* organosilica glass (SiCOH) with equimolar CH3 and Si (model composition Si22C22O33H66), reaction Si-CH3 + H2 → Si-H + CH4 of one molecule with one Si-CH3 bond, one site picked for a low-lying TS, d(Si–C) = 1.85 Å, attacked Si bound to 2 O + 2 C, leaving C to 3 H + 1 Si, ∠Si–C–X = 111°, 111°, 113°: PBE0-D3(BJ) on r²SCAN+rVV10 geometries (remark: the glass is a bond-switching model) calculated Eg (Γ point, unreacted cell without the molecule) 7.66 eV, calculated Eg(Γ) of the cell in the reactant complex 7.77 eV, calculated electronic gap of the cell at k = 0 in the transition state (TS) 6.36 eV, calculated product-state energy gap of the cell at the Gamma point 7.74 eV
* amorphous phase of Hf2Si2O5N2, reaction Hf-N + H2O → Hf-OH + H-N of one molecule with one Hf-N bond, at one Hf–N bond taken as typical, 2.08 Å long and at 106° and 122° to the leaving atom's other bonds, attacked Hf coordinated to 5 O and 2 N, leaving N to 1 Si and 2 Hf: r²SCAN+rVV10 (remark: a learned potential made the glass; the attacked bond doesn't fully break) calculated electronic gap of the cell at k = 0 in the transition state (TS) 3.29 eV, calculated product-state energy gap of the cell at the Gamma point 3.38 eV
* a-SiBCN containing 8 at.% H (Si28B24N54C8H10 cell), reaction Si-C + HBr → Si-Br + H-C of one molecule with one Si-C bond, at one 1.77 Å bond picked for a low product, with the attacked Si bonded to 2 N and 1 C, and the leaving C to 1 B and 2 Si at angles of 110° and 117° to the bond: r²SCAN+rVV10 (remark: the glass is a bond-switching model; this glass's gap and easiest reactions may be those of defects; the molecule splits at another bond first; the attacked bond doesn't fully break) calculated product-state energy gap of the cell at the Gamma point 2.53 eV
* a-SiOCN containing 11 at.% H (Si40O40N18C10H14 cell), reaction Si-O + H2O → Si-OH + H-O of one molecule with one Si-O bond, single site chosen for a low-energy transition state: bond length 1.65 Å, Si under attack with 2 O and 2 N neighbors, departing O with 2 Si neighbors and a bond angle of 134°: PBE0-D3(BJ) on r²SCAN+rVV10 geometries (remark: the glass is a bond-switching model) calculated Eg (Γ point, unreacted cell without the molecule) 6.04 eV, calculated Eg(Γ) of the cell in the reactant complex 6.02 eV, calculated electronic gap of the cell at k = 0 in the transition state (TS) 6.20 eV, calculated product-state energy gap of the cell at the Gamma point 6.14 eV
* amorphous phase of Ta3N5, reaction Ta-N + H2O → Ta-OH + H-N of one molecule with one Ta-N bond, for one 2.09 Å Ta–N linkage taken as typical, its attacked Ta having 5 bonds to N and its outgoing N bridging 4 Ta at 97°, 99° and 148° to the linkage: PBE0-D3(BJ) on r²SCAN+rVV10 geometries (remark: a learned potential made the glass) calculated Eg (Γ point, unreacted cell without the molecule) 3.05 eV, calculated Eg(Γ) of the cell in the reactant complex 3.02 eV
* amorphous phase of SrTiO3, reaction Ti-O + H2O → Ti-OH + H-O of one molecule with one Ti-O bond, at one 1.76 Å bond chosen for a low-energy saddle point, where the Ti under attack has 5 O neighbours and the leaving O has 1 Ti and 2 Sr, its other bonds lying at 96° and 141° to this one: PBE0-D3(BJ) on r²SCAN+rVV10 geometries (remark: a learned potential made the glass; the attacked bond doesn't fully break) calculated electronic gap of the cell at k = 0 in the transition state (TS) 5.56 eV, calculated product-state energy gap of the cell at the Gamma point 5.53 eV
* amorphous phase of Si2N2O, reaction Si-N + H2 → Si-H + H-N of one molecule with one Si-N bond, a single 1.73 Å bond taken as typical, Si under attack has 1 Si–O and 3 Si–N bonds, leaving N bridges 3 Si with angles of 86° and 119° to the attacked bond: PBE0-D3(BJ) on r²SCAN+rVV10 geometries (remark: a learned potential made the glass; the highest of 3 saddles; the attacked bond doesn't fully break) calculated electronic gap of the cell at k = 0 in the transition state (TS) 5.24 eV
* a-SiCN:H with 39 at.% H (modeled as Si36N22C28H54), reaction Si-C + HF → Si-F + H-C of one molecule with one Si-C bond, at one 1.89 Å bond picked as typical, with the attacked Si bonded to 3 N and 1 C, and the leaving C to 2 H and 2 Si at angles of 107°, 110° and 115° to the bond: PBE0-D3(BJ) on r²SCAN+rVV10 geometries (remark: the glass is a bond-switching model) calculated Eg (Γ point, unreacted cell without the molecule) 5.46 eV, calculated Eg(Γ) of the cell in the reactant complex 5.48 eV, calculated electronic gap of the cell at k = 0 in the transition state (TS) 5.24 eV, calculated product-state energy gap of the cell at the Gamma point 5.45 eV
* amorphous phase of Nb2O5, reaction Nb-O + H2O → Nb-OH + H-O of one molecule with one Nb-O bond, scission of a representative 1.91 Å bond, with 5 O around the attacked niobium and 2 Nb subtending 151° at the leaving oxygen: PBE0-D3(BJ) on r²SCAN+rVV10 geometries (remark: a learned potential made the glass; the attacked bond doesn't fully break) calculated electronic gap of the cell at k = 0 in the transition state (TS) 5.06 eV, calculated product-state energy gap of the cell at the Gamma point 5.05 eV
* amorphous SiCN:H with a hydrogen content of 21 at.% (simulation cell Si46N32C26H28), reaction Si-H + HF → Si-F + H2 of one molecule with one Si-H bond, at one 1.49 Å bond picked as typical, with the attacked Si bonded to H at 1.49, N at 1.87, C at 1.88 and C at 1.98 Å, and the leaving H to 1 Si: PBE0-D3(BJ) on r²SCAN+rVV10 geometries (remark: the glass is a bond-switching model; this glass's gap and easiest reactions may be those of defects) calculated Eg (Γ point, unreacted cell without the molecule) 3.42 eV, calculated Eg(Γ) of the cell in the reactant complex 3.41 eV, calculated electronic gap of the cell at k = 0 in the transition state (TS) 3.40 eV, calculated product-state energy gap of the cell at the Gamma point 3.39 eV
* amorphous phase of Zr2Al2O7, reaction Zr-O + HF → Zr-F + H-O of one molecule with one Zr-O bond, one reaction site selected for a low transition state, bond length 2.12 Å, 6 O on the attacked Zr, 2 Al and 1 Zr on the leaving O, angles to that bond at O of 108° and 130°: PBE0-D3(BJ) on r²SCAN+rVV10 geometries (remark: a learned potential made the glass) calculated Eg (Γ point, unreacted cell without the molecule) 6.20 eV
* amorphous phase of Al2SiO5, reaction Al-O + HF → Al-F + H-O of one molecule with one Al-O bond, for one reaction site picked to give a low-energy transition state, where O joining 1 Si and 1 Al at 121° is displaced from Al bonded to 4 O, breaking a 1.72 Å bond: PBE0-D3(BJ) on r²SCAN+rVV10 geometries (remark: a learned potential made the glass; the attacked bond doesn't fully break) calculated electronic gap of the cell at k = 0 in the transition state (TS) 6.52 eV, calculated product-state energy gap of the cell at the Gamma point 6.21 eV
* amorphous La2Si2O7, reaction La-O + H2O → La-OH + H-O of one molecule with one La-O bond, at one 2.64 Å bond picked as typical, with the attacked La bonded to 8 O, and the leaving O to 1 Si and 3 La at angles of 94°, 98° and 113° to the bond: PBE0-D3(BJ) on r²SCAN+rVV10 geometries (remark: a learned potential made the glass; the attacked bond doesn't fully break; a higher saddle may lie on the way) calculated electronic gap of the cell at k = 0 in the transition state (TS) 7.05 eV
* P2O5-SiO2 glass with an atomic ratio Si:P of 8:1 (model composition Si32P4O74), reaction P-O + NH3 → P-NH2 + H-O of one molecule with one P-O bond, single representative site, bond length 1.57 Å, bond angle 134° at the leaving O, nearest neighbors 4 O for the attacked P and 1 P and 1 Si for the leaving O: PBE0-D3(BJ) on r²SCAN+rVV10 geometries (remark: the glass is a bond-switching model) calculated Eg (Γ point, unreacted cell without the molecule) 7.79 eV, calculated Eg(Γ) of the cell in the reactant complex 6.74 eV, calculated product-state energy gap of the cell at the Gamma point 7.47 eV
* amorphous phase of InGaZnO4, reaction Ga-O + HF → Ga-F + H-O of one molecule with one Ga-O bond, Ga–O scission at a site chosen as representative, 1.9 Å bond, target Ga bound to 5 O, leaving-group O shared by 1 Ga and 3 In at 95°, 97° and 134° to the cleaved bond: PBE0-D3(BJ) on r²SCAN+rVV10 geometries (remark: a learned potential made the glass) calculated Eg (Γ point, unreacted cell without the molecule) 3.34 eV
* amorphous organosilicate dielectric (SiCOH) averaging 0.67 methyl groups per silicon atom (simulated as Si27C18O45H54), reaction Si-O + H2S → Si-SH + H-O of one molecule with one Si-O bond, single site chosen for a low-energy transition state: bond length 1.63 Å, Si under attack with 3 O and 1 C neighbors, departing O with 2 Si neighbors and a bond angle of 140°: PBE0-D3(BJ) on r²SCAN+rVV10 geometries (remark: the glass is a bond-switching model) calculated Eg (Γ point, unreacted cell without the molecule) 7.88 eV, calculated Eg(Γ) of the cell in the reactant complex 6.49 eV, calculated electronic gap of the cell at k = 0 in the transition state (TS) 6.37 eV, calculated product-state energy gap of the cell at the Gamma point 6.90 eV
* amorphous phase of HfAl2O5, reaction Hf-O + HF → Hf-F + H-O of one molecule with one Hf-O bond, one reaction site selected for a low transition state, bond length 2.01 Å, 6 O on the attacked Hf, 2 Al and 1 Hf on the leaving O, angles to that bond at O of 107° and 136°: r²SCAN+rVV10 (remark: a learned potential made the glass) calculated Eg (Γ point, unreacted cell without the molecule) 4.47 eV
* amorphous phase of MgSiO3, reaction Mg-O + HF → Mg-F + H-O of one molecule with one Mg-O bond, one reaction site selected for a low transition state, bond length 2.03 Å, 5 O on the attacked Mg, 1 Si and 2 Mg on the leaving O, angles to that bond at O of 132° and 134°: PBE0-D3(BJ) on r²SCAN+rVV10 geometries (remark: a learned potential made the glass) calculated Eg (Γ point, unreacted cell without the molecule) 6.43 eV
* borophosphosilicate glass (Si28B6P4O75, B:P:Si = 3:2:14), reaction B-O + NH3 → B-NH2 + H-O of one molecule with one B-O bond, single representative site, bond length 1.35 Å, bond angle 149° at the leaving O, nearest neighbors 3 O for the attacked B and 1 B and 1 Si for the leaving O: PBE0-D3(BJ) on r²SCAN+rVV10 geometries (remark: the glass is a bond-switching model) calculated Eg (Γ point, unreacted cell without the molecule) 7.73 eV, calculated Eg(Γ) of the cell in the reactant complex 7.58 eV, calculated electronic gap of the cell at k = 0 in the transition state (TS) 7.68 eV, calculated product-state energy gap of the cell at the Gamma point 7.01 eV
* amorphous phase of LaAlO3, reaction La-O + HF → La-F + H-O of one molecule with one La-O bond, attack at La in 8-fold O coordination, breaking a typical 2.5 Å bond to O, which has 1 Al and 3 La nearest neighbors and bond angles of 92°, 98° and 104° with that bond: PBE0-D3(BJ) on r²SCAN+rVV10 geometries (remark: a learned potential made the glass; the molecule falls apart with no barrier) calculated product-state energy gap of the cell at the Gamma point 6.02 eV
* amorphous Y2O3, reaction Y-O + HF → Y-F + H-O of one molecule with one Y-O bond, at one 2.18 Å bond picked for a low product, with the attacked Y bonded to 6 O, and the leaving O to 3 Y at angles of 98° and 110° to the bond: PBE0-D3(BJ) on r²SCAN+rVV10 geometries (remark: a learned potential made the glass; the molecule falls apart with no barrier; the attacked bond doesn't fully break) calculated product-state energy gap of the cell at the Gamma point 6.01 eV
* amorphous SiO2 containing one OH for every six silicon atoms (simulated as Si36O75H6), reaction Si-O + NH3 → Si-NH2 + H-O of one molecule with one Si-O bond, scission of a representative 1.61 Å bond, with 4 O around the attacked silicon and 2 Si subtending 156° at the leaving oxygen: PBE0-D3(BJ) on r²SCAN+rVV10 geometries (remark: the glass is a bond-switching model) calculated Eg (Γ point, unreacted cell without the molecule) 8.18 eV, calculated Eg(Γ) of the cell in the reactant complex 6.42 eV, calculated electronic gap of the cell at k = 0 in the transition state (TS) 7.32 eV, calculated product-state energy gap of the cell at the Gamma point 7.32 eV
* amorphous phase of Al2O3, reaction Al-O + HCl → Al-Cl + H-O of one molecule with one Al-O bond, one scissile bond of 1.88 Å selected for a low-lying transition state, with 5 O around the target Al and 3 Al around the leaving O, whose other bonds are at 94° and 131° to it: r²SCAN+rVV10 (remark: a learned potential made the glass; the molecule falls apart with no barrier; the attacked bond doesn't fully break) calculated product-state energy gap of the cell at the Gamma point 4.33 eV
* amorphous SiC:H with a hydrogen content of 42 at.% (simulation cell Si40C44H60), reaction Si-H + NH3 → Si-NH2 + H2 of one molecule with one Si-H bond, at one 1.48 Å bond picked as typical, with the attacked Si bonded to 1 H, 1 C and 2 Si, and the leaving H to 1 Si: PBE0-D3(BJ) on r²SCAN+rVV10 geometries (remark: the glass is a bond-switching model) calculated Eg (Γ point, unreacted cell without the molecule) 4.57 eV, calculated Eg(Γ) of the cell in the reactant complex 4.59 eV, calculated product-state energy gap of the cell at the Gamma point 4.41 eV